First-principles data

At the DFT (r2SCAN) level, SrPdSnGe₂ (I4mm) shows a size of the Ge NMR quadrupolar coupling C_Q of 43.8 MHz and a highest zero-field quadrupole resonance frequency of the Ge nuclei of 7.27 MHz. According to r²SCAN+rVV10, FeTi₄Te₈ (C2/m) has a 46 component of the elastic stiffness tensor in Voigt notation of -8.5 GPa. According to DFT (r2SCAN), VFeAl₁₂ (Amm2) has a 44 component of the elastic stiffness tensor in Voigt notation of 76.3 GPa, a 55 component of the elastic stiffness tensor in Voigt notation of 71.9 GPa and a 66 component of the elastic stiffness tensor in Voigt notation of 55.5 GPa. At the hybrid DFT (HSE06) level, Ba₂CaMnO₆ (C2/c) shows a computed smallest direct band-gap energy E_g,dir of 0.44 eV.